{"compound": "GaIn3Rh3", "space_group": "R-3m", "method": "r2SCAN meta-GGA", "N_4d(E_F) of Rh in states/(eV·Rh atom)": 0.87, "N_5s(E_F) of In in states/(eV·In atom)": 0.035, "N_5p(E_F) of In in states/(eV·In atom)": 0.25, "N_4s(E_F) of Ga in states/(eV·Ga atom)": 0.047, "N_4p(E_F) of Ga in states/(eV·Ga atom)": 0.27}
{"compound": "NaInTeS", "space_group": "Cc", "method": "r2SCAN+rVV10", "In–S nearest-neighbor distance [Å]": 2.46, "Na–S nearest-neighbor distance [Å]": 2.78, "In–Te nearest-neighbor distance [Å]": 2.79}
{"compound": "SnZn2Ni9", "space_group": "P4/mmm", "method": "r2SCAN meta-GGA", "real permittivity ε′ at 633 nm": -12, "ε_2 at 633 nm": 21}
{"compound": "Zn3MoN4", "space_group": "Pmn21", "method": "GW (G₀W₀@r2SCAN)", "calculated smallest direct gap [eV]": 3.57, "quasiparticle renormalization factor Z at the VBM": 0.76, "quasiparticle renormalization factor Z at the CBM": 0.77, "calculated E_gap with SO coupling [eV]": 3.33, "calculated minimum direct band gap with spin-orbit coupling [eV]": 3.57}